Relaxed structures from a DFT study of Mo on Si's site at the C core of the 90° Shockley partial in SiC (F-43m)

They can include metastable forms and reference structures, such as a clean host or a free molecule. Learned potentials proposed many of the starting structures, and made any amorphous part.

The defect in the dipole's cell (C288MoSi287, charge +2), relaxed in r2SCAN:
576
Lattice="15.0888 -15.1411 0.0158 16.9147 15.1411 -0.0209 0 0 12.3218" pbc="T T T"
C 15.711 -12.926 0.021
Si 17.459 -12.285 0.018
C 12.062 -10.404 0.018
C 17.394 -10.402 0.011
Si 13.845 -9.771 0.015
C 8.447 -7.872 0.019
C 13.826 -7.877 0.01
Si 15.61 -7.253 0.007
Si 10.246 -7.232 0.007
C 15.644 -5.362 0.004
Si 22.667 -4.845 0.003
Si 6.6 -4.698 0.015
Si 12.092 -4.712 0.003
C 27.81 -2.879 0.034
C 6.525 -2.805 0.011
C 12.194 -2.819 0.001
Si 2.873 -2.199 0.018
Si 14.035 -2.196 0.001
C 2.621 -0.31 0.037
C 14.296 -0.311 0.002
C 29.312 -0.324 0.011
Si 0.809 0.325 0.016
Si 27.491 0.291 0.017
Si 6.047 0.365 0.027
C 16.284 2.213 -0.006
C 27.272 2.19 0.017
Si 23.553 2.779 0.005
Si 29.059 2.842 0.005
Si 12.828 2.903 -0.004
C 18.158 4.733 -0.004
C 23.56 4.692 0.013
C 12.866 4.767 0.001
Si 25.363 5.35 0.003
Si 14.63 5.383 -0.002
Si 19.954 5.352 -0.001
C 9.338 7.238 -0.009
C 14.633 7.262 0.004
C 19.969 7.25 0.002
Si 11.1 7.856 0.013
Si 16.399 7.891 0
Si 21.756 7.887 0.006
C 11.068 9.726 0.035
C 16.358 9.779 0.001
C 21.731 9.789 0
Si 12.811 10.377 0.014
Si 18.124 10.409 -0.002
C 18.027 12.3 -0.004
Si 14.449 12.922 0.004
Si 24.41 -2.422 0.072
Si 10.928 0.504 0.121
C 24.45 -0.56 0.183
Si 8.801 0.51 1.183
C 20.032 -10.372 1.532
C 16.491 -7.885 1.547
C 21.775 -7.89 1.534
Si 18.259 -7.258 1.543
Si 23.545 -7.302 1.545
C 23.533 -5.453 1.548
C 18.285 -5.377 1.54
C 12.969 -5.344 1.549
Si 20.057 -4.774 1.539
Si 9.367 -4.662 1.513
Si 14.775 -4.726 1.545
C 20.139 -2.89 1.531
C 14.882 -2.833 1.545
C 9.408 -2.731 1.456
Si 21.916 -2.327 1.543
Si 11.333 -2.155 1.527
Si 16.701 -2.204 1.534
C 22.254 -0.462 1.486
C 16.952 -0.317 1.52
Si 18.787 0.308 1.491
Si 30.177 0.322 1.54
C 3.262 2.227 1.541
C 13.648 2.225 1.536
C 18.977 2.197 1.519
C 8.451 2.317 1.47
Si 20.812 2.795 1.52
Si 4.983 2.903 1.52
Si 10.204 2.95 1.526
Si 15.43 2.855 1.534
C 15.496 4.741 1.537
C 20.857 4.701 1.535
C 26.273 4.711 1.547
C 10.221 4.795 1.535
Si 6.697 5.397 1.508
Si 11.99 5.387 1.539
Si 17.277 5.371 1.535
C 11.986 7.251 1.549
C 17.29 7.262 1.539
C 22.671 7.251 1.547
Si 13.745 7.882 1.543
Si 19.071 7.89 1.539
C 13.705 9.762 1.548
C 19.039 9.787 1.54
Si 15.457 10.402 1.541
Si 20.819 10.428 1.539
C 15.361 12.29 1.537
Si 17.105 12.932 1.534
C 16.891 14.824 1.532
C 13.058 -12.925 1.564
Si 14.822 -12.29 1.562
C 14.743 -10.402 1.556
Si 11.159 -9.774 1.56
Si 16.509 -9.771 1.551
C 11.14 -7.868 1.552
Si 7.547 -7.227 1.562
Si 12.939 -7.242 1.551
C 7.55 -5.296 1.551
Si 25.275 -4.821 1.604
C 3.823 -2.815 1.562
Si 26.933 -2.266 1.587
Si 5.608 -2.152 1.573
C 26.656 -0.397 1.57
C 5.336 -0.263 1.616
C 11.74 -0.295 1.586
Si 3.475 0.344 1.571
Si 13.5 0.338 1.552
C 24.477 2.207 1.597
Si 26.37 2.811 1.563
Si 22.659 5.33 1.556
C 25.219 -2.936 1.66
Mo 24.443 0.245 1.876
C 9.092 -0.278 2.914
Si 8.596 -2.112 3.03
C 19.591 -0.339 3.04
Si 21.421 0.248 3.004
Si 7.582 2.949 3.019
C 7.582 4.798 3.043
C 15.719 -12.925 3.102
Si 17.467 -12.284 3.1
C 12.067 -10.402 3.1
C 17.397 -10.403 3.091
Si 13.848 -9.769 3.096
Si 19.15 -9.764 3.083
C 8.446 -7.876 3.101
C 13.829 -7.878 3.09
C 19.13 -7.895 3.082
Si 15.612 -7.252 3.087
Si 20.893 -7.285 3.078
Si 10.242 -7.222 3.09
C 15.646 -5.363 3.084
C 20.897 -5.43 3.08
C 10.258 -5.297 3.075
Si 22.661 -4.869 3.088
Si 12.083 -4.701 3.088
Si 17.431 -4.737 3.08
Si 6.651 -4.642 3.097
C 22.661 -3.047 3.088
C 27.836 -2.887 3.108
C 12.163 -2.801 3.094
C 17.537 -2.848 3.074
C 6.646 -2.671 3.096
Si 2.865 -2.201 3.096
Si 14.025 -2.19 3.086
Si 19.329 -2.23 3.068
C 2.629 -0.309 3.097
C 14.294 -0.305 3.102
C 29.342 -0.323 3.073
Si 0.825 0.326 3.087
Si 16.11 0.327 3.073
Si 27.516 0.303 3.08
Si 10.869 0.355 3.096
C 21.691 2.144 3.08
C 11.018 2.24 3.06
C 16.29 2.214 3.069
C 27.283 2.198 3.099
C 5.828 2.344 3.071
Si 18.094 2.842 3.062
Si 29.067 2.846 3.087
Si 12.794 2.862 3.072
C 12.847 4.74 3.077
C 18.163 4.735 3.071
C 23.562 4.678 3.114
Si 25.366 5.345 3.095
Si 9.345 5.399 3.071
Si 14.62 5.369 3.077
Si 19.96 5.356 3.074
C 9.338 7.251 3.076
C 14.626 7.251 3.081
C 19.978 7.262 3.077
Si 11.103 7.857 3.09
Si 16.395 7.886 3.079
Si 21.771 7.904 3.083
C 11.08 9.72 3.109
C 16.356 9.775 3.08
C 21.762 9.828 3.078
Si 12.822 10.372 3.093
Si 18.121 10.407 3.078
C 18.023 12.298 3.074
Si 14.467 12.923 3.076
Si 6.001 0.5 3.205
Si 23.544 2.758 3.184
Si 24.33 -2.369 3.264
C 23.802 -0.564 3.829
Si 8.119 0.515 4.27
C 22.307 -0.53 4.431
C 13.055 -12.929 4.65
Si 14.821 -12.292 4.645
C 14.742 -10.404 4.638
C 20.032 -10.368 4.632
Si 11.159 -9.769 4.64
Si 16.509 -9.772 4.632
C 11.143 -7.865 4.629
C 16.49 -7.887 4.628
C 21.778 -7.887 4.618
Si 18.258 -7.259 4.622
Si 23.547 -7.292 4.634
Si 7.545 -7.229 4.64
Si 12.939 -7.243 4.629
C 18.283 -5.381 4.621
C 23.544 -5.438 4.638
C 7.549 -5.3 4.637
C 12.971 -5.347 4.623
Si 20.054 -4.779 4.618
Si 9.364 -4.664 4.628
Si 14.775 -4.728 4.622
C 20.124 -2.905 4.615
C 3.807 -2.831 4.631
C 14.883 -2.838 4.619
C 9.402 -2.733 4.625
Si 21.889 -2.356 4.61
Si 26.964 -2.266 4.645
Si 5.578 -2.155 4.633
Si 16.696 -2.205 4.612
C 26.758 -0.369 4.601
C 16.943 -0.318 4.606
Si 13.445 0.345 4.64
Si 18.752 0.314 4.582
Si 30.189 0.32 4.619
C 3.258 2.228 4.629
C 13.639 2.225 4.615
C 18.957 2.203 4.602
C 8.441 2.318 4.555
Si 20.782 2.815 4.605
Si 4.981 2.909 4.626
Si 10.199 2.907 4.596
Si 15.428 2.852 4.61
C 15.494 4.739 4.615
C 20.846 4.715 4.615
C 26.286 4.722 4.631
C 10.217 4.767 4.605
Si 22.65 5.34 4.64
Si 6.7 5.397 4.595
Si 11.985 5.377 4.618
Si 17.276 5.367 4.613
C 11.984 7.243 4.627
C 17.288 7.258 4.618
C 22.667 7.256 4.626
Si 13.746 7.874 4.623
Si 19.069 7.886 4.618
C 13.71 9.75 4.626
C 19.035 9.781 4.617
Si 15.46 10.399 4.622
Si 20.813 10.419 4.617
C 15.367 12.289 4.618
Si 17.111 12.931 4.617
C 16.909 14.826 4.612
Si 25.298 -4.83 4.674
C 25.281 -2.975 4.723
Si 11.296 -2.156 4.651
C 5.182 -0.287 4.685
C 11.579 -0.27 4.69
Si 3.421 0.339 4.653
C 24.575 2.137 4.722
Si 26.36 2.825 4.654
Si 25.008 0.254 4.982
C 7.825 -0.288 5.984
Si 21.479 0.252 6.033
Si 19.323 -2.227 6.143
Si 8.321 -2.147 6.103
C 19.616 -0.342 6.089
Si 16.097 0.325 6.143
Si 27.574 0.269 6.135
C 21.689 2.152 6.12
Si 18.084 2.843 6.144
Si 7.588 2.935 6.107
C 7.581 4.785 6.128
Si 9.346 5.384 6.145
C 15.716 -12.925 6.187
Si 17.463 -12.283 6.182
C 12.058 -10.409 6.181
C 17.398 -10.398 6.173
Si 13.841 -9.773 6.178
Si 19.149 -9.745 6.165
C 8.443 -7.877 6.181
C 13.824 -7.88 6.171
C 19.137 -7.874 6.163
Si 15.608 -7.253 6.168
Si 20.905 -7.262 6.159
Si 10.242 -7.236 6.17
C 15.641 -5.363 6.165
C 20.924 -5.39 6.16
C 10.271 -5.325 6.155
Si 22.697 -4.801 6.175
Si 6.599 -4.698 6.176
Si 12.09 -4.714 6.164
Si 17.427 -4.737 6.16
C 22.75 -2.916 6.173
C 27.842 -2.912 6.18
C 6.524 -2.805 6.172
C 12.192 -2.821 6.162
C 17.529 -2.847 6.154
Si 2.874 -2.2 6.182
Si 14.032 -2.197 6.16
C 2.627 -0.31 6.204
C 14.293 -0.312 6.159
C 29.367 -0.334 6.161
Si 0.82 0.325 6.187
Si 6.047 0.365 6.189
C 16.281 2.213 6.151
C 27.274 2.164 6.187
C 5.876 2.253 6.151
C 11.07 2.343 6.151
Si 23.539 2.76 6.208
Si 29.053 2.838 6.174
Si 12.828 2.903 6.155
C 18.156 4.733 6.154
C 23.551 4.683 6.178
C 12.866 4.767 6.159
Si 25.354 5.338 6.17
Si 14.631 5.382 6.158
Si 19.951 5.353 6.157
C 9.341 7.235 6.152
C 14.633 7.26 6.164
C 19.967 7.252 6.16
Si 11.104 7.849 6.172
Si 16.399 7.89 6.16
Si 21.755 7.887 6.165
C 11.08 9.711 6.196
C 16.359 9.777 6.163
C 21.73 9.789 6.159
Si 12.825 10.358 6.168
Si 18.125 10.408 6.16
C 18.029 12.299 6.16
Si 14.47 12.91 6.162
Si 24.518 -2.331 6.312
Si 10.928 0.503 6.283
C 25.059 -0.509 6.77
Si 8.803 0.509 7.343
C 26.575 -0.492 7.519
C 9.408 -2.732 7.617
C 22.138 -0.39 7.613
Si 18.752 0.309 7.648
C 8.451 2.315 7.63
C 13.056 -12.932 7.728
Si 14.819 -12.293 7.725
C 14.74 -10.405 7.717
C 20.033 -10.372 7.694
Si 11.134 -9.799 7.72
Si 16.507 -9.771 7.713
C 11.13 -7.883 7.713
C 16.49 -7.886 7.707
C 21.775 -7.89 7.695
Si 12.93 -7.252 7.712
Si 18.259 -7.255 7.703
Si 23.546 -7.305 7.704
Si 7.544 -7.228 7.722
C 23.54 -5.459 7.709
C 12.964 -5.35 7.709
C 18.287 -5.374 7.699
C 7.549 -5.296 7.712
Si 20.059 -4.762 7.697
Si 9.366 -4.663 7.674
Si 14.769 -4.73 7.705
C 20.137 -2.877 7.687
C 3.823 -2.816 7.725
C 14.874 -2.836 7.705
Si 21.907 -2.284 7.691
Si 26.958 -2.331 7.725
Si 5.607 -2.152 7.735
Si 11.333 -2.156 7.688
Si 16.689 -2.206 7.693
C 11.742 -0.296 7.747
C 16.931 -0.319 7.68
Si 3.476 0.344 7.737
Si 13.502 0.336 7.714
Si 30.17 0.316 7.706
C 3.264 2.227 7.704
C 13.649 2.224 7.697
C 18.961 2.197 7.679
Si 26.269 2.734 7.719
Si 20.791 2.804 7.68
Si 4.983 2.903 7.682
Si 10.205 2.947 7.686
Si 15.431 2.854 7.696
C 15.496 4.74 7.699
C 20.848 4.708 7.695
C 26.244 4.67 7.705
C 10.222 4.791 7.695
Si 22.652 5.335 7.716
Si 6.697 5.397 7.668
Si 11.991 5.381 7.7
Si 17.277 5.369 7.697
C 11.988 7.242 7.71
C 17.289 7.26 7.702
C 22.667 7.255 7.706
Si 13.746 7.877 7.707
Si 19.07 7.889 7.701
C 13.708 9.755 7.714
C 19.038 9.786 7.702
Si 15.458 10.398 7.706
Si 20.818 10.427 7.701
C 15.363 12.285 7.704
Si 17.105 12.93 7.701
C 16.887 14.822 7.702
Si 25.288 -4.852 7.77
C 25.26 -3.01 7.848
C 5.336 -0.263 7.78
C 24.376 2.107 7.789
Si 23.878 0.233 7.963
C 9.093 -0.278 9.074
Si 19.149 -9.764 9.243
C 19.129 -7.895 9.242
Si 15.607 -7.257 9.247
Si 20.891 -7.284 9.236
Si 10.238 -7.227 9.249
C 15.641 -5.367 9.243
C 20.895 -5.428 9.236
C 10.256 -5.3 9.236
Si 22.66 -4.865 9.236
Si 12.081 -4.703 9.249
Si 17.425 -4.739 9.238
C 22.663 -3.039 9.221
C 17.526 -2.851 9.233
Si 14.023 -2.192 9.249
Si 19.312 -2.23 9.223
Si 8.596 -2.112 9.191
C 19.54 -0.34 9.205
C 29.257 -0.333 9.21
Si 16.109 0.326 9.242
Si 21.328 0.261 9.154
Si 27.385 0.269 9.171
C 11.019 2.239 9.221
C 16.289 2.213 9.234
C 21.659 2.151 9.241
C 27.242 2.167 9.24
C 5.828 2.343 9.232
Si 18.092 2.84 9.228
Si 29.036 2.825 9.236
Si 7.582 2.947 9.179
Si 12.795 2.86 9.234
C 12.848 4.739 9.24
C 18.162 4.734 9.235
C 7.582 4.794 9.203
Si 25.353 5.337 9.246
Si 9.345 5.394 9.23
Si 14.62 5.369 9.24
Si 19.958 5.355 9.238
C 9.338 7.242 9.235
C 14.626 7.251 9.246
C 19.978 7.262 9.24
Si 16.394 7.885 9.243
Si 21.77 7.906 9.244
C 16.354 9.774 9.246
C 21.761 9.829 9.24
Si 18.12 10.406 9.242
C 18.02 12.297 9.24
Si 14.452 12.918 9.238
C 15.717 -12.927 9.264
Si 17.465 -12.286 9.261
C 12.051 -10.419 9.258
C 17.396 -10.405 9.252
Si 13.836 -9.78 9.255
C 8.442 -7.879 9.259
C 13.823 -7.886 9.25
Si 6.651 -4.641 9.258
C 27.829 -2.893 9.282
C 12.162 -2.802 9.256
C 6.646 -2.672 9.257
Si 2.863 -2.202 9.26
C 2.623 -0.309 9.262
C 14.294 -0.307 9.267
Si 0.815 0.324 9.254
Si 10.871 0.354 9.257
Si 23.52 2.777 9.304
C 23.544 4.691 9.274
Si 11.106 7.84 9.254
C 11.086 9.692 9.276
Si 12.818 10.362 9.259
Si 24.341 -2.365 9.368
Si 6.003 0.499 9.368
C 23.818 -0.53 9.739
Si 8.12 0.514 10.43
C 22.31 -0.529 10.517
Si 21.884 -2.359 10.736
C 8.441 2.317 10.716
C 13.039 -12.933 10.799
Si 14.811 -12.298 10.8
C 14.736 -10.409 10.796
C 20.03 -10.371 10.792
Si 11.156 -9.771 10.797
Si 16.504 -9.775 10.792
C 11.142 -7.867 10.789
C 16.486 -7.89 10.787
C 21.774 -7.893 10.777
Si 18.254 -7.262 10.781
Si 23.543 -7.301 10.788
Si 7.545 -7.228 10.799
Si 12.938 -7.244 10.789
C 23.533 -5.451 10.789
C 18.278 -5.383 10.779
C 7.55 -5.299 10.797
C 12.971 -5.348 10.784
Si 20.048 -4.782 10.773
Si 25.287 -4.847 10.819
Si 9.365 -4.664 10.788
Si 14.775 -4.729 10.784
C 20.118 -2.905 10.763
C 3.807 -2.832 10.792
C 14.884 -2.838 10.782
C 9.402 -2.733 10.786
Si 26.927 -2.267 10.812
Si 5.578 -2.155 10.794
Si 11.296 -2.156 10.812
Si 16.698 -2.206 10.777
C 26.674 -0.365 10.785
C 5.181 -0.287 10.846
C 16.947 -0.319 10.78
Si 3.421 0.339 10.813
Si 13.446 0.345 10.805
Si 18.757 0.312 10.761
Si 30.128 0.315 10.77
C 3.257 2.227 10.789
C 13.639 2.225 10.779
C 18.959 2.201 10.773
C 24.554 2.163 10.842
Si 20.784 2.811 10.772
Si 26.346 2.828 10.796
Si 4.98 2.907 10.786
Si 10.199 2.906 10.757
Si 15.428 2.851 10.774
C 15.494 4.738 10.779
C 20.846 4.713 10.783
C 26.283 4.723 10.786
C 10.217 4.766 10.767
Si 22.647 5.349 10.796
Si 6.698 5.393 10.753
Si 11.985 5.374 10.783
Si 17.277 5.367 10.777
C 11.984 7.24 10.794
C 17.289 7.257 10.781
C 22.665 7.262 10.789
Si 13.743 7.877 10.789
Si 19.07 7.885 10.781
C 13.704 9.757 10.797
C 19.035 9.78 10.78
Si 15.454 10.402 10.786
Si 20.814 10.419 10.779
C 15.354 12.295 10.784
Si 17.1 12.933 10.779
C 16.872 14.826 10.769
C 25.249 -2.992 10.853
C 11.579 -0.27 10.853
Si 24.895 0.299 10.918
C 7.826 -0.288 12.145
Si 21.579 0.229 12.2
Si 19.145 -9.751 12.325
C 19.129 -7.883 12.323
Si 20.895 -7.277 12.317
C 20.903 -5.413 12.318
C 10.273 -5.322 12.316
Si 17.43 -4.738 12.321
C 22.679 -2.985 12.312
C 17.539 -2.847 12.316
Si 19.339 -2.23 12.304
Si 8.322 -2.147 12.264
C 19.67 -0.346 12.262
Si 16.103 0.325 12.311
C 21.723 2.139 12.289
C 5.876 2.253 12.311
C 11.069 2.344 12.313
Si 18.088 2.843 12.311
Si 7.588 2.935 12.267
C 7.58 4.785 12.289
Si 9.345 5.385 12.306
